Compound, Functional, Thin-film sensor figure of merit (FOM) under substrate clamping [GV/m]
clinometaborite (metaboric acid), derived from a symmetry test for piezoelectricity, 0.0